Calculated properties

At the r2SCAN+rVV10 level, D0a Cu<sub>3</sub>Al shows a magnetic moment of 0.00 μB/atom.